Simulation summary

compound	space group	system	method	remark	result
cadmium tin selenide (CdSnSe₂)	No. 2	neutral native Sn interstitial, 24-atom simulation cell	rMS-RPBEl	-	calculated gap between filled and empty levels 0.051 eV
SnSi₅C₆	No. 25	-	DFT-LDA	-	calculated widest gap near the Fermi level 0.825 eV; calculated gap between filled and empty levels 0.825 eV
ZrNb₄Mn₅ intermetallic	No. 123	(1 0 1) surface plane, 11.9 Å thin film	HSE06 hybrid DFT	-	calculated band gap 0.0 eV
Ba2ZnO3	C2/c	Co substituting for Zn, 1 in 4	WC	doubtful: it includes the strain energy of another functional's geometry	substitution energy 1.8 eV